First-principles data

LuYAl2O6 (I-42m) was studied in HSE06@PBE, where its calculated band gap Eg equals 5.67 eV.
Within PBE, HfTi3O8 (Pm) (+2% biaxial strain in the (001) plane) is found to have a harmonic mean of the directional hole effective masses of 2.258 m₀.
MnFeCo3Ni3 (P4mm) (+3% uniaxial strain along [001]) was studied in CHGNet 0.3.0 (machine-learned potential), where its V/N equals 11.0 A^3/atom.
WTaS2Se2 (Pm) was studied in r²SCAN (remark: doubtful: it includes the strain energy of another functional's geometry), where its ΔEf equals -0.89 eV per atom.
Within PW91, YPt2Sb2 (I4/mmm) (remark: doubtful: it includes the strain energy of another functional's geometry) is found to have a ΔEf of -0.56 eV per atom.
Cu3Ge (P-6m2) was studied in PBEsol, where its near-Fermi-level density of states (DOS, window half-width ≈ 0.2 eV) equals 0.285 states/eV per atom and its Fermi-surface average of vF equals 9.936 10⁵ m/s.
Within PET-OMat-S (machine-learned potential), ordered Ta0.5Nb0.5P (C2) (ordered C2 structure) is found to have a bulk modulus K of 198 GPa.
Within r²SCAN, Ta3VN4O4 (Cm) is found to have a minimum first-shell distance around Ta of 1.871 Å and a maximum distance from Ta to its first-shell neighbors of 2.285 Å.